DFT results

| Compound | Symmetry | System | Theory | Remark | Result |
|---|---|---|---|---|---|
| reaction MoH2(EtCp)2(g) + 28 N2O(g) → Mo(s) + 14 CO2(g) + 10 H2(g) + 28 N2(g) | - | - | RPBE//rev-vdW-DF2 | this method missed its lab check, putting depositions too far uphill | reaction energy without zero-point or thermal corrections -65.03 eV; reaction free energy at 200 °C with each gas at 1 bar -83.26 eV; reaction free energy at 300 °C with each gas at 1 bar -86.45 eV; reaction free energy at 400 °C with each gas at 1 bar -89.72 eV |
| c-Si | - | N at an interstitial site adjacent to a substitutional C dopant, charge 0, spin 1/2, about C1 symmetry, nucleus: Si with 4 Si at 2.36 to 2.45 Å, 3.37 Å from the atom with the most spin | r2SCAN on HSE06 geometries | - | atomic spin population (Voronoi partitioning) 0.038 electrons |
| vapor-phase conversion of PtCl2(CO)2 into PtHCl2I(CO)2 via HI oxidative addition | - | - | transition-state theory with Eckart tunneling on ωB97M-V//ωB97X-D3(BJ) | this method missed its lab check on rates; may be far slower at low pressure | common logarithm of the limiting high-pressure reaction probability per collision at 100 °C -19.4; common logarithm of the limiting high-pressure reaction probability per collision at 200 °C -16.1; common logarithm of the limiting high-pressure reaction probability per collision at 300 °C -13.9; common logarithm of the limiting high-pressure reaction probability per collision at 400 °C -12.4 |
| clean m-ZrO2(-111) | - | surface Zr atom (bonded to 6 O, and to O of the adsorbate; 1.3 Å below the adsorbate-free surface's top heavy atom) beside intact adsorbed iPrOH, at a coverage of 0.75/nm² | HSE06 ΔSCF on r2SCAN+rVV10 geometries | its lab check passed, but had no case like this; less sure for a transition metal in a compound | Zr 3d5/2 chemical shift referenced to the substrate's own Zr 3d5/2 line 0.06 eV |
| bare Al(111) surface | - | surface Al atom (bonded to 6 Al, and to C of the adsorbate; 0.7 Å above the adsorbate-free surface's top heavy atom) beside reacted GaMe3 (split into C2H6Ga (on Al) and CH3 (on Al)), at a coverage of 0.91/nm² | RPBE ΔSCF on r2SCAN+rVV10 geometries | its lab check passed, but had no case like this; other products may be lower | Al 2p3/2 core-level binding energy relative to E_F (calibrated against one experimental peak) 72.59 eV; Al 2p3/2 chemical shift referenced to the substrate's own Al 2p3/2 line -0.06 eV |
| the reaction MoOCl2* → MoCl2* + O* on Si-terminated hexagonal MoSi2(10-11) | - | - | rev-vdW-DF2 | this method missed its lab check | activation energy from the adsorbed reactant 1.19 eV |
| low-density amorphous InGaZnO4 (5.53 g/cm³) | - | In atom (bonded to 5 O; to 6 O without the defect; 2.39 Å from the defect) at an O vacancy (charge +2; the missing O was bonded to 3 In; nearest metals In at 2.3 Å, In at 2.4 Å, In at 3.0 Å, Ga at 3.5 Å and In at 3.6 Å) | LAK on r2SCAN geometries | such values missed their lab check, which had only other elements; a learned potential made the glass; includes a lasting rearrangement of the glass | indium-115 quadrupolar coupling C_Q -235 MHz |
| three-reactant thermal ALD of ruthenium on the Ru(0001) facet, with a [RuCl2(CO)3]2 dose, then a NH3 dose, then a H2 dose | - | doses: 10 Pa for 2 s then 100 Pa for 10 s then 100 Pa for 10 s, with 5 s purges | a mean-field microkinetic model on rev-vdW-DF2 (worse than guessing on published processes) | this model missed its lab check; the model has no sink for the precursor's carbon, so any that stays limits growth; no sign that the precursor is stable | maximum deposition temperature within the ALD window, scanned from 50 to 400 °C 300 °C |
| gas-phase DEA channel SeH(SH) + e⁻ → SeH⁻ + SH | - | - | PBE0-D3(BJ)//ωB97X-D3(BJ) | not checked against measurements | 0 K thermochemical threshold energy 0.31 eV |
| bare W(110) surface | - | N atom (in C2H6N; bonded to 2 C, and to 2 W of the surface) of reacted Ta(NMe2)5 (split into C8H24N4Ta (on W) and C2H6N (on W)), at a coverage of 0.88/nm² | r2SCAN ΔSCF on r2SCAN+rVV10 geometries | its lab check passed, but had no case like this; other products may be lower | N 1s core-level binding energy relative to E_F (calibrated against one experimental peak) 398.94 eV |
| third transition state in the aqueous cleavage of the Si-O bond of SiF3-OAs(OH)2 (a cluster model of arsenic-doped oxide) by water (helped by H3PO4) | - | 3 further explicit waters, etchant at 1 mol/L, associative path; at this point: H transfer | ωB97M-V/SMD//B3LYP-D4 | - | Si-O Wiberg bond order (bond to the leaving group) 0.51; IAO partial charge of the central Si 2.02 e; q_IAO(leaving O) -0.85 e |
| gaseous Pd(hfac) | - | name: (hexafluoroacetylacetonato)palladium | ωB97M-V//ωB97X-D3(BJ) | spin-contaminated | cation relaxation energy (E_relaxed − E_neutral geometry) -0.51 eV |
| wurtzite GaN co-doped with Zn (12.5% of cation sites) and Si (12.5% of cation sites) | - | unstressed, one Ga36Zn6Si6N48 SQS, +P to −P along the lowest unconstrained path located, 48 f.u. switched | HSE06 on r2SCAN+rVV10 geometries | not checked against measurements | activation barrier for ferroelectric switching 93.5 meV per formula unit |
| H2S adsorbed on bare tetragonal SrTiO3(001) with SrO termination | - | not dissociated, surface concentration 0.83E14 cm-2 | rev-vdW-DF2//r2SCAN+rVV10 | not checked against measurements; the real surface's reconstruction is left out; at best metastable, as a reacted form is lower in r2SCAN+rVV10 | energy of adsorption, negative when adsorption is favorable -0.41 eV |
| surface step CHCHC(ads) → CHC(ads) + CH(ads) on CsCl-structured RuSi(110) with mixed Ru/Si termination | - | - | harmonic transition-state theory on RPBE//rev-vdW-DF2 | - | lg(k_fwd/s⁻¹) at 200 °C -3.2; lg(k_fwd/s⁻¹) at 300 °C -0.2; lg(k_fwd/s⁻¹) at 400 °C 1.8; log10 k_b (s⁻¹ per site, unit coverages) at 300 °C 7.6 |
| VN(001)/P4mm-KNbO3(001)/VN(001) capacitor under short-circuit boundary conditions | - | 17 cation planes thick, ending in NbO2, rock-salt VN strained to fit the film, abrupt single-domain model, at the interface that the polarization points toward | r2SCAN+rVV10 | not checked against measurements | film–electrode spacing, measured from the outermost cations to the first electrode plane 2.07 Å; buckling of the first electrode layer 0.19 Å; areal charge density σ of the nearer electrode half from Bader analysis 0.86 e/nm²; mean Bader charge on the outermost oxygen atoms of the film -1.24 e; signed distance from the film's outermost cation plane to its outermost oxygen atom (outward positive) -0.03 Å |
| bare Ir(111) surface | - | surface Ir atom (bonded to H and 9 Ir, and to Si of the adsorbate; 0.2 Å above the adsorbate-free surface's top heavy atom) beside the adsorbed product of the step SiH2Cl* → SiH2* + Cl* (earlier: SiH2Cl2 dissociates at its bond to Cl), at a coverage of 0.98/nm² | r2SCAN+rVV10 | one H had left the Si atom beforehand, which the equation doesn't show; the product may have lower forms | Ir–H bond length 1.59 Å; shortest Ir-Ir bond distance 2.66 Å; length of the longest iridium–iridium bond 2.89 Å; Ir–Si(ads) bond length 2.35 Å |
| wurtzite GaN | - | substitutional P impurity at the N site adjacent to a substitutional F impurity at the N site, charge +2, atom: P with 4 Ga at 2.18 to 2.23 Å, part of the defect | PBEsol ΔSCF on r2SCAN geometries | such values missed their lab check, which had only other elements | P 2p binding energy minus that of phosphorus substituting for gallium in charge state +2 -4.76 eV |
| monoclinic Ga2O3 | - | Ga vacancy defect adjacent to a substitutional B impurity at the Ga site, in the lowest-lying minimum on its diffusion path | HSE06 hybrid DFT | a rival form or path lies close; not checked against measurements | relaxation volume in charge state -3 with the Fermi level at the valence band maximum 2.2 Å^3; Ω_rel for q = -3 with E_F at the conduction-band minimum -20.1 Å^3 |
| bare C54 TiSi2(001) surface | - | reaction MoO2Cl2 → MoO2Cl2* (between the inhibitors) at a full inhibitor layer of pyridine (bound by pyridine → C5H4N* + H*; 3.8 per nm²), 1.57 nm² supercell | r2SCAN+rVV10 | not checked against measurements; a lower path may exist; the slab has a lower form; the top may be a constrained point on the way into the layer | E_TS relative to the separated reactants -1.14 eV |
| Ge–O bond cleavage in Ge(OH)3-OGe(OH)3 (a cluster model of GeO2) by HF in aqueous solution | - | 3 additional explicit water molecules, 1 M etchant, associative mechanism | ωB97M-V/SMD//B3LYP-D4 | this method missed its lab check | gas-phase electronic energy term in the Gibbs free energy barrier ΔG‡ at 25 °C -50.5 kJ mol⁻¹; continuum solvation correction ΔΔG_solv to the free-energy barrier at 25 °C 11.7 kJ mol⁻¹; zero-point vibrational energy (ZPVE) contribution to the Gibbs energy of activation at 25 °C 11.8 kJ mol⁻¹; thermal enthalpy contribution to ΔG‡ at 25 °C -4.9 kJ mol⁻¹; ΔG‡ − ΔH‡ at 25 °C (entropic term, −TΔS‡) 64.6 kJ mol⁻¹ |
| SiFN(CH3)2 adsorbed on the Co/Si-terminated CoSi(100) surface | - | - | rev-vdW-DF2 | - | q_ads (Bader) -0.05 e; ΔΦ upon adsorption (1 adsorbate per 1.17 nm²) -0.57 eV; highest harmonic vibrational frequency of the adsorbate 3029 1/cm |
| α-Al2O3 | R-3c | Fe on Al's site, charge -2, spin 3/2, about C3 symmetry, nucleus: O with 3 Al at 1.78 to 1.89 Å and 1 Fe at 2.29 Å, 2.29 Å from the atom with the most spin, mean of 3 alike | PBEsol on HSE06 geometries | - | ¹⁷O A_iso -13.2 MHz; ¹⁷O dipolar hyperfine coupling T (A∥ = a_iso + 2T) -2.06 MHz; ¹⁷O NQCC 2.44 MHz; atomic spin population (Voronoi partitioning) 0.038 electrons |
| reaction IrH2F2(g) → IrHF2(g) + H(g) | - | - | r2SCAN-D4//ωB97X-D3(BJ) | not checked against measurements | bond dissociation energy (BDE) at 0 K 2.55 eV |